With DFT (r2SCAN), we obtain for neutral interstitial Pd (Pd_i) in SrPd2Bi (space group No. 166) (32-atom cell, from the pure elements) a formation enthalpy of -0.2 eV.
With DFT (r2SCAN), we obtain for a neutral vacancy on the Fe sublattice (V_Fe) (site 2 of 6) in MnFe14Co (space group No. 65) (32-atom cell, from the pure elements) (remark: doubtful) a formation enthalpy of 2.2 eV.
With DFT-PBEsol, we obtain for a neutral Nb interstitial in Ag3NbSe2Te2 (space group Cmm2) (32-atom cell, from the pure elements) a formation enthalpy of 1.4 eV.
With r2SCAN+D3(BJ), we obtain for a neutral vacancy on the Se sublattice (V_Se) (next to 3 Bi) in Ba2Bi2Se5 (space group No. 164) (36-atom cell, from the pure elements) a formation enthalpy of 2.1 eV.
With MACE-MPA-0 (machine-learned potential), we obtain for a neutral vacancy on the K sublattice (V_K) in K2Li2PbO4 (space group No. 12) (27-atom cell, from the pure elements) a formation enthalpy of 2.2 eV.
With PET-MAD-S 1.6 (machine-learned potential), we obtain for a neutral vacancy on the Sc sublattice (V_Sc) (site 1 of 3) in Sc5Au4In (space group No. 123) (40-atom cell, from the pure elements) a formation enthalpy of 2.3 eV.
Calculations on a neutral Nb-on-Mo antisite (Nb_Mo) in Nb2MoSe6 (space group No. 2) (36-atom cell, from the pure elements) with HSE06+D3(BJ) (remark: doubtful: it includes the strain energy of another functional's geometry) yield a formation enthalpy of -1.1 eV.
With DFT-PBEsol, we obtain for a neutral vacancy on the Te sublattice (V_Te) (next to 2 Mg, 3 Pb and 1 Sn) in MgPb3Sn2Te6 (space group No. 2) (36-atom cell, from the pure elements) a formation enthalpy of 2.1 eV.
Calculations on a neutral Nb vacancy (site 2 of 4) in Nb2CN (space group P3m1) (32-atom cell, from the pure elements) with PET-OMat-S (machine-learned potential) yield a formation enthalpy of 2.5 eV.
Calculations on a neutral S vacancy (site 2 of 2) in Y2MnZrS6 (space group R3) (30-atom cell, from the pure elements) with MACE-MPA-0 (machine-learned potential) yield a formation enthalpy of 3.0 eV.
Calculations on neutral interstitial vanadium in Ti9VSi6 (space group No. 149) (32-atom cell, from the pure elements) with hybrid DFT (HSE06) (remark: doubtful: it includes the strain energy of another functional's geometry) yield a formation enthalpy of 2.9 eV.
Calculations on a neutral vacancy on the Pt sublattice (V_Pt) (site 1 of 2) in HfPt4Se10 (space group No. 164) (45-atom cell, from the pure elements) with rev-vdW-DF2 (remark: doubtful: it includes the strain energy of another functional's geometry) yield a formation enthalpy of 3.1 eV.